[DFT-PBEsol] IrZn₄ (I4/m, #87): net magnetization = 0.00 μ_B/atom